formula & space group & functional & formation energy [eV/atom] & experimental value \\
\hline
tetragonal LiZn2GaO4 & I-4 & HSE06 & -1.81 & - \\
SrAlAsTe & Pca21 & HSE06 & -1.12 & - \\
Cs2W2O7 & P21/c & r²SCAN & -2.38 & - \\
tetragonal BaAc2Te4 & I-42d & r²SCAN+rVV10 & -2.01 & - \\
rhombohedral YGeAsTe & R3m & r²SCAN+D4 & -0.86 & - \\
monoclinic Mg2ZnS3 & Cc & r²SCAN+rVV10 & -1.41 & - \\
rhombohedral CdSnAs2 & R3m & r²SCAN+rVV10 & -0.11 & CdSnAs2 (I-42d): formation enthalpy = -60.7 kJ/mol \\
trigonal Sb4B3N3 & P321 & r²SCAN & -0.79 & - \\
triclinic Zn2In2Al3SbN8 & P1 & r²SCAN+rVV10 & -0.65 & - \\
rhombohedral CsSc3Th2S6 & R-3m & r²SCAN & -1.98 & - \\
Nb4C3Sb2 & R-3m & r²SCAN+rVV10 & -0.52 & - \\
triclinic Sr16Ge3As2Te7 & P1 & r²SCAN+rVV10 & -1.45 & - \\
orthorhombic NaAgCO3 & Ibca & r²SCAN & -1.37 & - \\
SrMgCl4 & I41/a & r²SCAN+rVV10 & -2.55 & - \\
Sc2Co3Si5 & C2/c & r²SCAN & -0.68 & - \\
triclinic Sc3V11C12 & P-1 & r²SCAN & -0.63 & - \\
Mg2Sc2Ti2O9 & P-3c1 & HSE06 & -3.26 & - \\
hexagonal Ca6Ga2As2Se5 & P63/mmc & r²SCAN+rVV10 & -1.80 & - \\
rhombohedral Cs2PbTiO4 & R-3m & r²SCAN & -2.26 & - \\
rhombohedral Nd15Al16O48 & R32 & r²SCAN & -3.45 & - \\
tetragonal Ba3Sr2Sn4O13 & P4/mmm & r²SCAN+rVV10 & -2.61 & - \\
tetragonal GaAlP2 & I-42d & r²SCAN+rVV10 & -0.62 & - \\
CaHgO2 & R-3m & r²SCAN & -1.93 & - \\
orthorhombic Cu2ZnSiSe4 & Pna21 & HSE06 & -0.56 & - \\
Li3Mg13Al13As4Se8S20 & P-42m & r²SCAN & -1.33 & - \\
rhombohedral Ti8Ga2C4Sb3 & R3m & r²SCAN & -0.73 & - \\
cubic CaCu3Pt4O12 & Im-3 & r²SCAN & -0.93 & - \\
orthorhombic CaTi2O4 & Cmcm & r²SCAN & -3.23 & - \\
BaW4N5 & P4/mmm & r²SCAN+rVV10 & -0.64 & - \\
monoclinic Sr5Cu12SnSi6Se24 & C2 & r²SCANh & -0.81 & - \\
BaTiSi3O9 & P-6c2 & r²SCAN & -3.20 & - \\
hexagonal CsZnP & P63/mmc & r²SCAN & -0.53 & - \\